## Janus monolayer of NbOFCl (NbOI2-type) with F facing up and Cl facing down, structural relaxation initialized in a polar state
r2SCAN meta-GGA results
remark: not checked against measurements; another form is lower than the polar one
mean effective charge of a metal cation over its polar off-centre shift: 9.8 e

## SnS-type PbGeSSe monolayer with an upper Ge–Se sublayer and a lower Pb–S sublayer, structural relaxation initialized in a polar state
DFT-LDA results
remark: not checked against measurements
mean effective charge of a metal cation over its polar off-centre shift: 5.3 e